At the r2SCAN level, an O atom (bonded to 2 In, 1 Ga and 1 Zn; 3.30 Å from the defect) at an O vacancy holding one H (charge -1; as H on metal; the missing O was bonded to 1 Ga and 3 Zn; nearest metals Zn at 1.8 Å, Zn at 1.9 Å, Zn at 2.0 Å, Ga at 3.0 Å and In at 3.3 Å) in amorphous InGaZnO4 (remark: not checked against measurements; a learned potential made the glass; it may ionize in a larger cell; metals trap two of the electrons, and in HSE06 such forms are almost never as stable as charge +1; without the cell's charged background, about 0.2 eV higher per unit of positive charge; with the core hole its sign may differ) shows an initial-state O 1s core-level binding energy shift relative to the O average in the defect-free film of 0.13 eV and an initial-state ΔBE(O 1s) vs. the same atom without the defect of -0.38 eV.